r2SCAN run on Ni3Ti2ZrSi3 (P3m1) (remark: doubtful) finished: total (electronic + ionic) dielectric constant = 25
rev-vdW-DF2 run on Sc3Co6Cd2In (C2/m) (remark: doubtful: it includes the strain energy of another functional's geometry) finished: heat of formation = -0.1 eV per atom
PBEsol run on Ca4As2HBr (R-3m) finished: Debye temperature (elastic) = 264.4 K
r2SCAN run on BeZnSnPbSb4 (I-4) finished: DOS within ~0.2 eV of EF = 0.073 states/eV per atom